Calculations on Ru(EtCp)2 adsorbed on a free sheet of graphene (molecular adsorption, coverage 0.77 nm⁻²) with r2SCAN+rVV10 yield a nearest nonbonded approach of adsorbate H to surface C of 2.61 Å.